DFT results

[RPBE on rescaled r2SCAN geometries] NiSi (Pnma), O trapped at a vacancy of Si, O next to 1 Si and 3 Ni (remark: not checked against measurements): binding energy of interstitial oxygen to the vacancy excluding ZPE (positive for attraction) = 0.91 eV, zero-point-corrected vacancy binding energy E_bind of interstitial O (ZPE from r2SCAN, positive when binding is favorable) = 0.91 eV